First-principles data

1. rearranged, initially bare m-ZrO2(001) slab with O replaced at an areal density of 2.8 nm⁻² by 2 Br per O, 1.07 nm² surface cell: r2SCAN+rVV10 (remark: a rebuilt layer, which a real surface needn't reach) highest occupied level of the slab's upper half (relative to vacuum) -7.53 eV, lowest unoccupied level of the slab's upper half (relative to vacuum) -3.98 eV
2. GaF3(01-12) at its fivefold site, ligand transfer F* + SiCl2(CH3)2 → Cl* + SiFCl(CH3)2, which hands Cl to a top Ga atom (originally bonded to 5 F), 2.01 nm² cell: ωB97M-V//r2SCAN+rVV10 (remark: not checked against measurements) energy of the most strongly bound state found (relative to the separated reactants) -2.06 eV
3. hydroxylated hexagonal La2O3(0001), with 10.0 OH per nm², band of the O-H stretch of hydrogen-bonded OH bonded to Hf and two La (one mode per cell) at the reacting site after the step O-H* + HfCl4 → O-HfCl3* + HCl, 1.2 nm² cell: PBEsol (remark: such values missed their lab check in r2SCAN+rVV10; one of several forms of this termination; the product may have lower forms) harmonic wavenumber 3060 cm-1
4. amorphous Ga-Zn oxide (Ga:Zn = 5:1), O atom (bonded to 2 Ga and 1 Zn; 2.51 Å from the defect) at interstitial H (charge -1; as H on metal; nearest metals Zn at 1.7 Å, Ga at 1.7 Å, Zn at 2.5 Å, Ga at 2.9 Å and Ga at 3.1 Å): LAK on r2SCAN geometries (remark: such values missed their lab check; a learned potential made the glass; usually not the lowest form at this charge) quadrupole coupling C_Q of ¹⁷O 4.51 MHz
5. ZB gallium arsenide, complex formed by a Mg atom occupying a Ga lattice site and a missing Ga atom, charge -2, atom: Mg with 4 As at 2.55 to 2.73 Å, part of the defect: HSE06 ΔSCF on r2SCAN geometries (remark: such values missed their lab check, which had only other elements; one k-point can split like atoms by about 0.3 eV; the frozen core may make Mg's shifts 10 to 20% too large) core-level Mg 2p binding-energy shift (relative to Mg on Ga's site at charge -1) 0.47 eV
6. β-Ga2O3 in C2/m, Se on O's site, charge +3, spin 1/2, on the O site with 3 Ga at a mean 1.91 Å, about C1 symmetry, nucleus: Ga with 5 O at 1.89 to 2.03 Å and 1 Se at 2.63 Å, 2.63 Å from the atom with the most spin: PBEsol on HSE06 geometries (remark: this charge is never the stable one) quadrupole coupling eQVzz/h of ⁶⁹Ga -9.92 MHz, net spin on the atom (in its Voronoi cell) 0.024 electrons
7. adsorbed Si(CH3)(CHCH2) splitting into adsorbed SiCH3 and CH2CH on the η2-CuAl(001) slab (Al/Cu-terminated, axes b < c < a): harmonic transition-state theory on r2SCAN+rVV10//rev-vdW-DF2 (remark: the same calculation in rev-vdW-DF2 missed its lab check on barriers) log10 of the forward rate constant in s⁻¹ (200 °C) 1.8, log10 of the forward rate constant in s⁻¹ (300 °C) 3.9, log10 of the forward rate constant in s⁻¹ (400 °C) 5.4, log10 of the backward rate constant in s⁻¹ (300 °C, per site at unit coverages) 6.6
8. Si0.5Ge0.5(100), with OH on each dimer's Si and H on its Ge, on alternate sides of the row, band of the antisymmetric Si-O stretch of O bonded to two Si (one mode per cell) at the reacting site after the step O-H* + SiMe3(NMe2) → O-SiMe3* + HNMe2, 1.2 nm² cell: PBEsol (remark: not checked against measurements; one random arrangement of the alloy; the product may have lower forms; rough, from few k-points) infrared intensity (per cell, summed over both in-plane directions) 410 km/mol
9. lead at the coincidence-lattice interface of copper (111) with the (0001) face of β-phase Si3N4, most compressed Cu site substituted (one solute per 0.50 nm²), 9:1 commensurate cells, misorientation 0°, Si3N4 strains -0.3% and -0.3%: r2SCAN (remark: not checked against measurements; an idealized interface, with no sites tried inside the Si3N4) segregation energy from a substitutional site in bulk Cu (negative if bound) 0.09 eV
10. α-alumina in R-3c, La atom occupying an Al lattice site, overall spin moment 2 μB when the defect charge is +2, 1 μB when it is +1: DD-r2SCAN (remark: such values missed their lab check) vertical emission energy if radiative (electron capture at charge +2) 6.82 eV, vertical photoionization energy (electron release from charge +1) 10.13 eV, vertical photoionization energy (hole release from charge +2) 3.33 eV
11. gaseous Ni(EtCp)F, name: (ethylcyclopentadienyl)fluoronickel: G0W0@ωB97X-D3(BJ)//ωB97X-D3(BJ) (remark: not checked against measurements) binding energy of occupied level 13 (counted from the highest, with levels of like energy grouped) 12.4 eV, binding energy of occupied level 14 (counted from the highest, with levels of like energy grouped) 12.4 eV, binding energy of occupied level 15 (counted from the highest, with levels of like energy grouped) 12.5 eV, binding energy of occupied level 16 (counted from the highest, with levels of like energy grouped) 12.7 eV, binding energy of occupied level 17 (counted from the highest, with levels of like energy grouped) 12.9 eV, binding energy of occupied level 18 (counted from the highest, with levels of like energy grouped) 13.0 eV
12. monoclinic HfO2 (-111) surface after fluorination (18.3 × 10¹⁴ F atoms/cm²), N atom (bonded to 2 H and N, and to Hf of the surface; donating an H bond to F; one of 2 alike) of intact adsorbed N2H4, surface coverage 0.76 nm⁻²: r2SCAN ΔSCF on r2SCAN+rVV10 geometries (remark: not checked against measurements; the surface is metastable, as it has a lower form; a bond of the surface opens) core-level N 1s binding-energy shift (relative to N bonded to 2 H and N in gaseous N2H4) 1.86 eV, initial-state part of the N 1s shift (relative to N bonded to 2 H and N in gaseous N2H4) 3.73 eV, final-state (screening) part of the N 1s shift (relative to N bonded to 2 H and N in gaseous N2H4) -1.87 eV
13. wurtzite aluminum nitride in P63mc, complex formed by a Sc atom occupying an Al lattice site and a Ti atom occupying an Al lattice site, charge +1, atom: Ti with 4 N at 1.90 to 1.94 Å, part of the defect: HSE06 ΔSCF on r2SCAN geometries (remark: such values missed their lab check, which had only other elements) core-level Ti 2p binding-energy shift (relative to Ti on Al's site at charge +1) -0.08 eV
14. a-ZrO2/a-Al2O3 stack, O atom (bonded to 1 Al at 1.77 Å and 3 Zr at 2.00 to 2.72 Å; 2.2 Å from the defect's centre; 0.3 Å into the amorphous ZrO2 from the interface) at an O vacancy (charge 0; 0.5 Å into the amorphous Al2O3 from the interface) in a stack: HSE06 (remark: one small model of the interface) intrinsic-atomic-orbital (IAO) charge of O (ground state) -0.82 e
15. clean Cu2O(111), reacted CF3COOH (split into C2F3O2 (on Cu) and H (on O)), surface coverage 0.81 nm⁻²: r2SCAN on r2SCAN+rVV10 geometries (remark: another termination may be more stable; the surface is metastable, as it has a lower form; includes a rearrangement of the slab; other products may be lower) shift of the vacuum level by the adsorbate (relative to the adsorbate-free surface) 0.51 eV
16. OsAl in Pm-3m, free-standing 0.21 nm thick (110) film, 1 monolayer, 300 K, transport along [001]: RPBE on rescaled r2SCAN geometries (remark: not checked against measurements; the relaxation wasn't fully converged) ballistic conductance per width 4.08 G₀/nm, ballistic conductance per cross-sectional area 1.47 ×10¹⁵ S/m², ratio to the bulk's ballistic conductance per area 1.20, ratio to the bulk's conductivity (at the same constant relaxation time) 0.795, share of the ballistic conductance in the majority spin channel 43 %
17. molybdenum disulfide, recoiling S atom, 2H polytype, 3 Mo bonds, 150-atom cell, 0 K, lattice relaxed with r2SCAN+rVV10, recoil direction [-1 0.24 0.76 0.03], 38° from a bond, straight path passing 0.9 Å from the S atom 3.0 Å ahead, single trajectory, initial kinetic energy 18.8 eV: r2SCAN molecular dynamics distance of the struck atom from its site (at 4.27 fs) 0.45 Å, distance of the struck atom from its site (at 5.37 fs) 0.56 Å, distance of the struck atom from its site (at 7.67 fs) 0.78 Å, distance of the struck atom from its site (at 11.56 fs) 1.10 Å, distance of the struck atom from its site (at 17.62 fs) 1.50 Å, distance of the struck atom from its site (at 27.36 fs) 2.02 Å
18. amorphous In-Zn oxide (In:Zn = 1:5), Zn atom (bonded to 4 O; 3.93 Å from the defect) at an O vacancy (charge 0; the missing O was bonded to 1 In and 3 Zn; nearest metals Zn at 1.3 Å, Zn at 1.5 Å, Zn at 2.1 Å, In at 2.6 Å and In at 3.4 Å): HSE06 on r2SCAN geometries (remark: such values missed their lab check; a learned potential made the glass; includes a lasting rearrangement of the glass) quadrupole coupling C_Q of ⁶⁷Zn -12.9 MHz
19. amorphous SiO2 surface model (OH coverage = 4.1 nm⁻²), band of the O-H stretch of hydrogen-bonded OH bonded to Si (one mode per cell) at the reacting site before the step O-H* + O-Ru(EtCp)* → (O)2Ru* + EtCpH (earlier: Ru(EtCp)(dmpd) binds at O-H and loses dmpd as Hdmpd; dmpd = 2,4-dimethylpentadienyl), cell area 1.5 nm²: PBEsol (remark: not checked against measurements; one small patch, and a learned potential made the glass) infrared intensity (per cell, field normal to the surface) 34 km/mol
20. diamond cubic Si in Fd-3m, Pt on Si's site next to Se on Si's site, net spin 1 μB at charge +1 and 2 μB at charge 0: HSE06 (remark: the spin is unsure; such values missed their lab check) emission width at 0 K (electron capture at charge +1) 0.11 eV, emission width at 0 K (hole capture at charge 0) 0.12 eV
21. transition state of the gas-phase abstraction Rh(MeCp)(chd) + NH2 → Rh(cyclo[C(CH2)CHCHCHCH])(chd) + NH3, doublet path; chd: 1,3-cyclohexadiene: ωB97X-D3(BJ) magnitude of the imaginary frequency 1731 cm-1, total Hirshfeld charge on the first reactant's atoms 0.07 e, net spin population on the first reactant's atoms 0.44
22. In-N bond breaking by F⁻(aq) in InN modeled as an In(NH2)2(NH3)-NHIn(NH2)2(NH3) cluster, with 3 extra explicit water molecules and 1 M etchant, route where the new group first attaches to the metal: r2SCAN-D4/SMD//B3LYP-D4 (remark: this method missed its lab check; the metal has fewer neighbors than in many solids, so may react far more easily than its film; the metal may hold too few waters; ωB97M-V's barriers on metals are below measured ones; forms with a further bridge, which can be much lower, were left out) Gibbs energy barrier at 25 °C (largest rise from the reactants or any minimum reached first) 42.8 kJ/mol, log10 of the Eyring rate per bond in s⁻¹ (25 °C, 1 mol/L of etchant) 5.3
23. amorphous In-Ga-Zn-O (In:Ga:Zn = 1:1:2), O atom (bonded to 1 In, 1 Ga and 1 Zn at 1.80 to 2.25 Å), undefected host, quenched structure no. 7: r2SCAN (remark: such values missed their lab check; a learned potential made the glass) quadrupole coupling C_Q of ¹⁷O 4.85 MHz, field-gradient asymmetry η 0.81
24. amorphous In-Ga-Zn oxide (In:Ga:Zn = 2:1:3), In atom (bonded to 6 O at 2.12 to 2.31 Å), defect-free, quenched sample 4: HSE06 on r2SCAN geometries (remark: such values missed their lab check, which had only other elements; a learned potential made the glass; the sign means little, as η is near 1) quadrupole coupling C_Q of ¹¹⁵In 177 MHz
25. MgZnO2:Mo (space group Pmc2₁) with Mo substituting 12.5% of Mg, [Mo_Mg] = 2.6×10²¹ cm⁻³, ordered alloy, periodic array of neutral dopants, at the undoped r2SCAN lattice, site symmetry 1, no spin-orbit coupling: HSE06 on r2SCAN geometries (remark: not checked against measurements; the host is distorted throughout the cell; another form is close in energy, and other methods may prefer it) mean energy of the majority-spin Mo d level in the conduction band (above the valence band edge) 5.67 eV, bottom of the majority-spin Mo d level in the conduction band (above the valence band edge) 5.02 eV, top of the majority-spin Mo d level in the conduction band (above the valence band edge) 7.13 eV, filling of the majority-spin Mo d level in the conduction band 0.0 %, share on Mo of the majority-spin Mo d level in the conduction band 55 %
26. gaseous TePh2⁻, doublet, anion of: diphenyltellurium: ωB97X-D3(BJ) (remark: the ion is at best metastable) Hirshfeld charge on the Te atom -0.18 e, Hirshfeld charge on each phenyl ligand -0.41 e, Hirshfeld spin population on the Te atom 0.42, Hirshfeld spin population on each phenyl ligand 0.29
27. second transition state in the aqueous cleavage of the Sn-O bond of Sn(OH)3-OSn(OH)3 (a cluster model of SnO2) by two HF, 3 further explicit waters, etchant at 1 mol/L, its parts already together, a path on which the metal first binds the new group; at this point: Sn-F forms and H transfer: B3LYP-D4/C-PCM magnitude of the imaginary frequency 73 cm-1
28. o-Hf0.5Zr0.5O2(100) on a-SiO2, Hf atom (bonded to 6 O at 1.96 to 2.82 Å and 1 H at 1.98 Å; bonded to the added H; 1.3 Å into the orthorhombic Hf0.5Zr0.5O2 from the interface) at an O vacancy with added H (charge +1; 0.4 Å into the orthorhombic Hf0.5Zr0.5O2 from the interface) in a stack: HSE06 (remark: one small model of the interface; the alloy is an ordered stand-in; includes a wider rearrangement of the stack) intrinsic-atomic-orbital (IAO) charge of Hf (ground state) 1.51 e
29. W in Im-3m, Cr on W's site at the 1/2⟨111⟩ 71° mixed dislocation, Burgers vector 1/2⟨111⟩, line along ⟨111⟩, glide plane (110), one defect per 8.2 Å of line: PBEsol distance from Cr to its nearest atom (in the bulk) 2.70 Å, Löwdin charge of Cr (in the bulk) 0.35 e
30. amorphous In-Ga-Zn-O (In:Ga:Zn = 4:1:1), In atom (bonded to 6 O at 2.07 to 2.36 Å), undefected host, quenched structure no. 6: r2SCAN (remark: such values missed their lab check, which had only other elements; a learned potential made the glass; the sign means little, as η is near 1) quadrupole coupling C_Q of ¹¹⁵In -143 MHz, field-gradient asymmetry η 0.92
31. bond-breaking step CH3OH* → CH2OH* + hydrogen adatom on rhodium (211) with a preadsorbed CO density of 9.4 nm⁻², surface cell area 1.07 nm²: rev-vdW-DF2 (remark: not checked against measurements) reaction energy (each species adsorbed separately) 0.64 eV
32. α-AlF3(01-12), six-coordinated site, reaction Al(CH3)* + F* + Al(CH3)3(g) → Al(CH3)2* + AlF(CH3)2(g) at a top Al atom (originally bonded to 6 F), 1.92 nm² surface cell: rev-vdW-DF2//r2SCAN+rVV10 (remark: not checked against measurements) reaction energy of the ligand's uptake 0.84 eV